Calculations on a Hf atom (bonded to 4 Cl, and to 2 O of the surface) of intact adsorbed HfCl4 on hydroxylated monoclinic HfO2(-111), with 2.3 terminal OH, 2.3 bridging OH and 2.3 H2O per nm² (coverage 0.76 per nm²) with PBEsol ΔSCF on r2SCAN+rVV10 geometries (remark: not checked against measurements; a bond of the surface opens; less sure for a transition metal in a compound) yield a XPS chemical shift of Hf 4f7/2 vs. Hf bonded to 4 Cl in HfCl₄(g) of -2.36 eV.